First-principles data

According to optB88-vdW//rev-vdW-DF2, MoCp2Cl2 adsorbed on Mo(110) precovered with 14.3 Al per nm² (slab cell with a surface area of 1.75 nm²) (remark: the same calculation in rev-vdW-DF2 missed its lab check on clean surfaces) has an adsorption energy (negative if bound) of -1.63 eV.

According to rev-vdW-DF2, atomic Cl adsorbed on Si-terminated MnP-type RhSi(011) (axes b < a < c) precovered with 4.4 PF3 per nm² (slab cell with a surface area of 1.58 nm²) (remark: this method missed its lab check on clean surfaces) has an adsorption energy (negative if bound) of -3.34 eV and a change in adsorption energy from the clean surface (positive if weaker) of 0.29 eV.

According to r2SCAN+rVV10//rev-vdW-DF2, HMe-amd adsorbed on Al-terminated NiAl(100) (HMe-amd: N,N'-dimethylacetamidine) (remark: the same calculation in rev-vdW-DF2 missed its lab check) has an adsorption energy (negative if bound) of -3.46 eV and a formation energy (against CH4(g), NH3(g) and H2(g)) of 1.68 eV.

At the rev-vdW-DF2//r2SCAN+rVV10 level, CO$_2$ on Si(100)(2×1) with a single NH$_2$ and a single H on each dimer, the NH$_2$ groups aligned on one side of the row (adsorbed as the whole molecule, 0.85 per square nanometre) (remark: not checked against measurements; at best metastable, as a reacted form is lower in r2SCAN+rVV10) shows an adsorption energy (negative if bound) of -0.22 eV.